| Crystal | Symmetry | Case | Theory | Remark | Electron affinity [eV] | experiment |
|---|---|---|---|---|---|---|
| Zn5S3SeTe | Imm2 | (100) surface, 5.9 Å film | LDA | - | 3.86 | - |
| Ge4S2SeTe | No. 6 | atomically thin sheet, 2 monolayers | rev-vdW-DF2 | doubtful | 3.77 | - |
| alpha-quartz silica | - | (0001) facet, thickness t = 7.3 Å | HSE06@PBE | - | 4.34 | SiO2 (phase not stated): electron affinity 0.9 eV |
| zirconium silicon selenide (ZrSiSe) | No. 129 | (1 0 0) facet, thickness t = 7.2 Å | PBEsol | - | 4.60 | - |
| BaBiO2Cl | No. 63 | (1 0 0) facet, thickness t = 11.6 Å | r2SCANh | - | 3.64 | - |
| α-NaFeO2-type SrHfN2 | - | (11-20) facet, thickness t = 6.6 Å | LDA | - | 2.04 | - |
| NbS2Cl2 | No. 12 | atomically thin sheet, thickness 1 layer | HSE06 | - | 3.60 | - |
| GeSi3 | No. 5 | (1 0 0) facet, 6.8 Å thick hydrogen-passivated film | PBEsol | - | 3.72 | - |
| InBP2 | No. 160 | (11-20) facet, thickness t = 3.7 Å | PBEsol | - | 4.27 | - |
| PbSnTe2 | C2/m | (010) surface, 9.2 Å film | r2SCAN+rVV10 | - | 3.88 | - |
| zincblende gallium nitride | - | (1 1 0) facet, thickness t = 11.2 Å | PBE | - | 4.31 | GaN (wurtzite, P63mc): electron affinity 4.1 eV (298 K) |
| CuPt-ordered In2PAs | - | (11-20) facet, thickness t = 8.5 Å | PBEsol | - | 4.01 | - |
| Cd3STe2 | No. 119 | (1 0 0) facet, thickness t = 6.8 Å | PBEsol | - | 4.18 | - |
| BiSb3S3Te3 | - | sheet | HSE06@PBE | doubtful | 4.02 | - |
| Ga5P3As2 | No. 160 | (11-20) facet, thickness t = 5.9 Å | HSE03 | - | 4.71 | - |
| bismuth telluride (Bi2Te3) | - | atomically thin sheet | PBE | - | 4.33 | - |